{"formula": "Sn5PbSiO8", "sg": "Imm2", "xc": "DFT-PBEsol", "electron effective mass [m_e]": 0.46}